Computed values

| crystal | space group | method | ⟨d⟩ from the V site to its 7 NNs [Å] |
|---|---|---|---|
| HfV3Si4 | Pm | PBEsol | 2.541 |
| VWO<sub>4</sub> | Pc, #7 | PBE | 2.071 |